According to DFT (r2SCAN), NaPa(AsO4)2 [C2/m] has a formation energy from the elements of -2.15 eV/atom.

At the DFT (r2SCAN) level, the BaHfN2 (1 0 0) surface [P4/nmm] (against: water) shows a semilocal IP of 2.93 eV and a semilocal EA of 1.23 eV.

According to DFT (r2SCAN), CsIn5S8 [C2/m] has a mass per unit volume of 4.68 g/cc, a formation energy with respect to competing phases of 1 meV atom⁻¹ and a cohesion energy of 3.49 eV/atom.

At the DFT (r2SCAN) level, CoAuCl3 [R-3c] shows a magnetic moment per atom of 0.00 Bohr magnetons per atom.

At the DFT (r2SCAN) level, SrCaCu [Pnma] shows a volume per atom of 32.3 Å^3/atom.

According to hybrid DFT (HSE06), Bi2Sn2Te5 [P-3m1] has a volume per atom of 34.9 Å^3/atom.

At the r²SCAN+rVV10 level, Rb2CaCdBr6 [Fm-3m] shows a volume per atom of 34.1 Å^3/atom.

At the DFT (PBE) level, NbCo3B4 [P63/m] shows a mass per unit volume of 7.35 g/cc, a cohesion energy of 6.29 eV/atom and a density of states at the Fermi level of 0.90 per eV per atom.

At the r²SCAN+U level, CsCaCrF6 [Imma] shows a mass per unit volume of 3.60 g/cc and a formation energy with respect to competing phases of 14 meV atom⁻¹.

According to r²SCAN+rVV10, niobium tetraiodide (NbI4) [Cmc21] has a mass per unit volume of 5.47 g/cc, a formation energy with respect to competing phases of 6 meV atom⁻¹ and a cohesion energy of 3.09 eV/atom. As measured, it has a density of 5.6 g/cm³.

At the DFT (r2SCAN) level, K2PdRhF6 [I4/m] (remark: the magnetic order is undecided) shows a magnetic moment per atom of 0.10 Bohr magnetons per atom.

At the DD-RSH-CAM with spin-orbit coupling level, K2Ga2GeAs4 [Ibam] shows a computed electronic band gap of 1.41 eV.

At the r²SCAN+rVV10 level, Cs2BaS2 [Ibam] shows a volume per atom of 42.8 Å^3/atom.

At the r²SCAN+rVV10 level, Ra2PbSn2S5 [Pc] shows a formation energy from the elements of -1.25 eV/atom.

According to hybrid DFT (HSE06), CuHgGaSe3 [C2221] has a computed electronic band gap of 0.67 eV.

At the DFT (r2SCAN) level, TiRh2Zn [Fm-3m] shows a formation energy from the elements of -0.86 eV/atom.

According to DFT (r2SCAN), AcVO4 [I41/amd] has a magnetic moment per atom of 0.00 Bohr magnetons per atom.

At the r²SCAN+rVV10 level, KRuO3 [R-3] shows a magnetic moment per atom of 0.00 Bohr magnetons per atom.

According to r²SCAN+rVV10, Th2HfTe6 [P-31m] has a formation energy from the elements of -1.20 eV/atom.

At the DFT (r2SCAN) level, PaAl3 [Pm-3m] shows a volume per atom of 19.7 Å^3/atom.

According to hybrid DFT (HSE06), KNbI3Br3 [R3m] has a computed electronic band gap of 1.26 eV.

According to vdW-DF-cx, SmO(OH) [P21/m] (remark: 4f moments left out) has a magnetic moment per atom of 0.00 Bohr magnetons per atom.

According to r²SCAN+rVV10, NaBiP2S6 [R3] has a volume per atom of 23.5 Å^3/atom.

According to DFT (r2SCAN), Na8Fe3S8 [C2] has a computed minimum direct band gap of 1.23 eV.

According to rev-vdW-DF2, Lu2SbSe2I5 [Pm] has a formation energy from the elements of -1.02 eV/atom.

According to DFT (r2SCAN), BaPb2F6 [P3] has a mass per unit volume of 7.49 g/cc, a formation energy with respect to competing phases of 21 meV atom⁻¹ and a cohesion energy of 4.52 eV/atom.

According to DFT (PBE), CsCl-type LuPd [Pm-3m] has a formation energy from the elements of -0.91 eV/atom.

At the PBEsol+DMFT at 600 K with a fixed double counting, paramagnetic level, Ba3Mn2Ni4As6 [I4/mmm] (double counting: fixed, kelvin: 600) shows a computed paramagnetic-phase band gap from dynamical mean-field theory of 0.0 eV, a largest dynamically screened local magnetic moment along a single axis in the paramagnetic phase (DMFT) of 3.7 Bohr magnetons and a largest instantaneous local magnetic moment along one axis from DMFT of 3.83 Bohr magnetons.

According to DFT (r2SCAN), ThPa2Hf2P5 [R-3m] has a formation energy from the elements of -1.48 eV/atom.

At the DFT (r2SCAN) level, ordered Rh2BiSb0.5As0.5 [Pm] shows a computed electronic band gap of 0.00 eV.

At the r²SCAN+U level, Bi2CoMnO6 [P21/c] shows a formation energy from the elements of -1.50 eV/atom.

At the DFT (PBE) level, Rb3FeO4 [P-42c] shows a mass per unit volume of 3.61 g/cc, a formation energy with respect to competing phases of 18 meV atom⁻¹ and a cohesion energy of 3.84 eV/atom.